First-principles data

the gas-phase ion-pair formation e⁻ + HCOOH → O2CH⁺ (rearranged) + H⁻ + e⁻, parent molecule: formic acid
functional: B2GP-PLYP-D3(BJ)//ωB97X-D3(BJ)
remark: not checked against measurements
thermodynamic energy threshold E$_{thr}$ at 0 K: 11.63 eV

gas-phase electron–GaHF collision process yielding the GaH⁺ fragment ion, a neutral F atom and 2 free electrons
functional: r2SCAN-D4//ωB97X-D3(BJ)
remark: not checked against measurements
thermodynamic energy threshold E$_{thr}$ at 0 K: 12.60 eV

SnCl⁻ formation by electron attachment to gas-phase SnHCl with loss of a neutral hydrogen atom
functional: ωB97M-V//ωB97X-D3(BJ)
remark: not checked against measurements
thermodynamic energy threshold E$_{thr}$ at 0 K: 1.20 eV

TaCl$_{3}$(O$_{2}$CH)⁻ formation by electron attachment to gas-phase TaCl$_{4}$(O$_{2}$CH) with loss of a neutral chlorine atom
functional: ωB97M-V//ωB97X-D3(BJ)
remark: not checked against measurements; a ground state's spin is unsure
thermodynamic energy threshold E$_{thr}$ at 0 K: 2.00 eV

polar dissociation of an isolated Si(NCO)$_{2}$ molecule to Si(NCO)⁺ and NCO⁻ by electron impact
functional: CCSD(T)//ωB97X-D3(BJ)
remark: not checked against measurements
thermodynamic energy threshold E$_{thr}$ at 0 K: 8.07 eV

gas-phase dissociative ionization e⁻ + Ta(tBu)F4 → TaF4 + tBu⁺ + 2 e⁻
functional: B2GP-PLYP-D3(BJ)//ωB97X-D3(BJ)
remark: not checked against measurements
thermodynamic energy threshold E$_{thr}$ at 0 K: 9.46 eV

gas-phase dissociative ionization e⁻ + YCl2(SMe) → YCl(SMe) + Cl⁺ + 2 e⁻
functional: PBE0-D3(BJ)//ωB97X-D3(BJ)
remark: not checked against measurements
thermodynamic energy threshold E$_{thr}$ at 0 K: 18.27 eV

gas-phase ion-pair formation e⁻ + SnF4(NMe3) → SnF3(NMe3)⁺ + F⁻ + e⁻
functional: B2GP-PLYP-D3(BJ)//ωB97X-D3(BJ)
remark: not checked against measurements
thermodynamic energy threshold E$_{thr}$ at 0 K: 8.58 eV

gas-phase ion-pair formation e⁻ + RhCp(cod) → Rh(cod)⁺ + Cp⁻ + e⁻, cod: 1,5-cyclooctadiene
functional: PBE0-D3(BJ)//ωB97X-D3(BJ)
remark: not checked against measurements
thermodynamic energy threshold E$_{thr}$ at 0 K: 8.05 eV

the gas-phase dissociative ionization e⁻ + Ta(NH2) → Ta⁺ + NH2 + 2 e⁻
functional: PBE0-D3(BJ)//ωB97X-D3(BJ)
remark: not checked against measurements; an atom's spin-orbit lowering may be too small
thermodynamic energy threshold E$_{thr}$ at 0 K: 11.38 eV

the gas-phase dissociative ionization e⁻ + Si(NMe2)3 → Si(NMe2)2 + NMe2⁺ + 2 e⁻
functional: ωB97M-V//ωB97X-D3(BJ)
remark: not checked against measurements; a ground state's spin is unsure; the ion is taken intact, though it has a lower isomer
thermodynamic energy threshold E$_{thr}$ at 0 K: 10.70 eV

gas-phase dissociative ionization e⁻ + AlMe2(NiPr2) → AlMe(NiPr2) + CH3⁺ + 2 e⁻
functional: PBE0-D3(BJ)//ωB97X-D3(BJ)
remark: not checked against measurements
thermodynamic energy threshold E$_{thr}$ at 0 K: 13.39 eV

I⁺ fragment ion production via e⁻ + CClI$_{3}$ → CClI$_{2}$ + I⁺ + 2e⁻ in the gas phase
functional: B2GP-PLYP-D3(BJ)//ωB97X-D3(BJ)
remark: this method's mean absolute error is over its lab check's limit
thermodynamic energy threshold E$_{thr}$ at 0 K: 11.92 eV

gas-phase ion-pair formation e⁻ + InMe2(SiH3) → InMe(SiH3)⁺ + CH3⁻ + e⁻
functional: CCSD(T)//ωB97X-D3(BJ)
remark: not checked against measurements
thermodynamic energy threshold E$_{thr}$ at 0 K: 8.54 eV

gas-phase DEA channel RuBr$_{2}$(CO)$_{3}$ + e⁻ → RuBr$_{2}$(CO)$_{2}$⁻ + CO
functional: B2GP-PLYP-D3(BJ)//ωB97X-D3(BJ)
remark: not checked against measurements
thermodynamic energy threshold E$_{thr}$ at 0 K: -1.84 eV

gas-phase DEA channel InH(NH$_{3}$) + e⁻ → InH⁻ + NH$_{3}$
functional: r2SCAN-D4//ωB97X-D3(BJ)
remark: not checked against measurements
thermodynamic energy threshold E$_{thr}$ at 0 K: -0.04 eV

gas-phase dissociative ionization e⁻ + SiH3(hmds) → SiH2(hmds)⁺ + H + 2 e⁻, hmds: bis(trimethylsilyl)amido
functional: r2SCAN-D4//ωB97X-D3(BJ)
remark: not checked against measurements
thermodynamic energy threshold E$_{thr}$ at 0 K: 9.78 eV

gas-phase dissociative electron attachment e⁻ + BCl3(NHMe2) → BCl2(NHMe2)⁻ (as loosely held pieces) + Cl
functional: CCSD(T)//ωB97X-D3(BJ)
remark: not checked against measurements
thermodynamic energy threshold E$_{thr}$ at 0 K: 4.63 eV

gas-phase dissociative electron attachment e⁻ + RhMeCl2 → RhMeCl⁻ + Cl
functional: ωB97M-V//ωB97X-D3(BJ)
remark: not checked against measurements; a ground state's spin is unsure
thermodynamic energy threshold E$_{thr}$ at 0 K: 0.72 eV

dissociative electron attachment to gas-phase Mo(CO)3(PH3) producing Mo(CO)3⁻ and PH3
functional: B2GP-PLYP-D3(BJ)//ωB97X-D3(BJ)
remark: not checked against measurements
thermodynamic energy threshold E$_{thr}$ at 0 K: 0.10 eV

dissociative electron attachment to gas-phase PH$_{3}$ yielding H⁻ and PH$_{2}$
functional: CCSD(T)//ωB97X-D3(BJ)
remark: not checked against measurements
thermodynamic energy threshold E$_{thr}$ at 0 K: 2.75 eV

gas-phase dissociative electron attachment e⁻ + GaMe2(OMe) → GaMe2⁻ + OCH3
functional: ωB97M-V//ωB97X-D3(BJ)
remark: not checked against measurements
thermodynamic energy threshold E$_{thr}$ at 0 K: 3.04 eV

gas-phase dissociative ionization e⁻ + Ir(dmae) → Ir + dmae⁺ (rearranged) + 2 e⁻, dmae: 2-dimethylaminoethoxo
functional: ωB97M-V//ωB97X-D3(BJ)
remark: not checked against measurements
thermodynamic energy threshold E$_{thr}$ at 0 K: 8.19 eV

the gas-phase ion-pair formation e⁻ + SnH2(iPr) → SnH(iPr)⁺ + H⁻ + e⁻
functional: PBE0-D3(BJ)//ωB97X-D3(BJ)
remark: not checked against measurements
thermodynamic energy threshold E$_{thr}$ at 0 K: 8.91 eV

gas-phase dissociative ionization e⁻ + Hthd → (CH3)3CC(O)CHC(OH)C(CH2)(CH3)2⁺ (rearranged) + H + 2 e⁻, parent molecule: 2,2,6,6-tetramethyl-3,5-heptanedione (enol)
functional: PBE0-D3(BJ)//ωB97X-D3(BJ)
thermodynamic energy threshold E$_{thr}$ at 0 K: 9.36 eV

dissociative electron attachment to gas-phase TiBr$_{3}$ yielding Br⁻ and TiBr$_{2}$
functional: r2SCAN-D4//ωB97X-D3(BJ)
remark: not checked against measurements
thermodynamic energy threshold E$_{thr}$ at 0 K: 0.68 eV

gas-phase ion-pair formation e⁻ + EtCOOH → CH2C(O)OH⁻ + CH3⁺ + e⁻, parent molecule: propionic acid
functional: B2GP-PLYP-D3(BJ)//ωB97X-D3(BJ)
remark: not checked against measurements
thermodynamic energy threshold E$_{thr}$ at 0 K: 11.65 eV

O⁺ fragment ion production via e⁻ + WOF$_{4}$(AsH$_{3}$) → WF$_{4}$(AsH$_{3}$) + O⁺ + 2e⁻ in the gas phase
functional: r2SCAN-D4//ωB97X-D3(BJ)
remark: not checked against measurements
thermodynamic energy threshold E$_{thr}$ at 0 K: 21.20 eV

gas-phase dissociative ionization e⁻ + SnMe2Br2 → SnMe2Br + Br⁺ + 2 e⁻
functional: CCSD(T)//ωB97X-D3(BJ)
remark: not checked against measurements
thermodynamic energy threshold E$_{thr}$ at 0 K: 15.16 eV

dissociative electron attachment to gas-phase SnH$_{3}$I yielding H⁻ and SnH$_{2}$I
functional: PBE0-D3(BJ)//ωB97X-D3(BJ)
remark: not checked against measurements
thermodynamic energy threshold E$_{thr}$ at 0 K: 2.38 eV

gas-phase ion-pair formation e⁻ + AlH2(nBu) → AlH(nBu)⁺ + H⁻ + e⁻
functional: PBE0-D3(BJ)//ωB97X-D3(BJ)
remark: not checked against measurements
thermodynamic energy threshold E$_{thr}$ at 0 K: 8.81 eV

the gas-phase dissociative ionization e⁻ + WH2F4 → WHF4 + H⁺ + 2 e⁻
functional: PBE0-D3(BJ)//ωB97X-D3(BJ)
remark: not checked against measurements
thermodynamic energy threshold E$_{thr}$ at 0 K: 15.70 eV